## CsAgI$_{2}$ (space group P4/nmm)
SevenNet-0 (machine-learned potential) results
second-order elastic constant C$_{11}$: 13.65 GPa
second-order elastic constant C$_{12}$: 18.10 GPa
second-order elastic constant C$_{13}$: 5.53 GPa
second-order elastic constant C$_{33}$: 18.56 GPa
second-order elastic constant C$_{44}$: 0.23 GPa

## YZrSnC (space group P6$_{3}$mc)
MACE-MPA-0 (machine-learned potential) results
remark: without LO-TO splitting
highest-frequency Γ mode without LO–TO splitting: 385 cm⁻¹

## Cu, +0.5% biaxial strain parallel to (110)
DFT (PBEsol) results
density of states within about 0.2 eV of the Fermi energy: 0.300 states/eV per atom
average electron speed at the Fermi level: 10.85 10⁵ m/s
directionally averaged bare plasma frequency: 9.055 eV
mean ρ$_{0}$ × λ over crystal directions: 6.535 10⁻¹⁶ Ω m²
energy difference ΔE with respect to the unstrained lattice: 0.552 meV atom⁻¹
⟨σ$_{∥}$⟩ (tension positive): 1.494 GPa
experiment: unstrained Cu (Fm-3m): plasma energy = 9.3 eV (bulk)

## NbNi$_{2}$Ga (space group Fm$\bar{3}$m), same cell size and shape as VNi$_{2}$Ga
N12 results
density of states within about 0.2 eV of the Fermi energy: 0.513 states/eV per atom
average electron speed at the Fermi level: 3.437 10⁵ m/s
largest single-site spin moment (m$_{max}$): 0.000 Bohr magnetons

## Sr$_{3}$BPO$_{3}$ (space group P6$_{3}$/mmc), same cell size and shape as Ba$_{3}$BPO$_{3}$
DD-r2SCANH results
theoretical VBM–CBM gap: 3.06 eV

## InSbS$_{3}$ (space group C2/m), (100)-plane biaxial strain: +1%, cell clamped out of plane
HSE06+D3(BJ) results
remark: without LO-TO splitting
highest-frequency Γ mode without LO–TO splitting: 329 cm⁻¹

## BaAuZnGa$_{2}$ (space group I$\bar{4}$m2)
DFT (r2SCAN) results
density of states within about 0.2 eV of the Fermi energy: 0.559 states/eV per atom
directionally averaged bare plasma frequency: 4.861 eV
ω$_{p}$ (basal plane): 4.939 eV
Drude ħω_p (c-axis component): 4.701 eV
mean ρ$_{0}$ × λ over crystal directions: 14.22 10⁻¹⁶ Ω m²
basal-plane ρλ: 12.84 10⁻¹⁶ Ω m²

## BaSn2 (space group Pnma)
optB88-vdW results
remark: doubtful: it includes the strain energy of another functional's geometry
formation enthalpy: -0.53 eV per atom